First-principles data

LiNa$_{2}$K$_{3}$PoO$_{6}$ (Cc, No. 9) / r²SCAN / Li–O nearest-neighbor distance: 1.92 angstrom / Po–O nearest-neighbor distance: 2.05 angstrom / Na–O nearest-neighbor distance: 2.27 angstrom / K–O nearest-neighbor distance: 2.55 angstrom
Ti6VRh5 (Cmmm) / r²SCAN / elastic constant C$_{44}$: 60.9 GPa / elastic constant C$_{55}$: 60.8 GPa / elastic constant C$_{66}$: 80.2 GPa
SnFeNiO₄ (Imma) / r2SCAN+U / electron effective mass m*: 0.33 m₀
RhLa$_{2}$Ge$_{3}$ (Fmmm, No. 69) / r²SCAN / CIE L*: 75 / CIELAB a*: 0.00 / b*: 3 / chroma C*: 3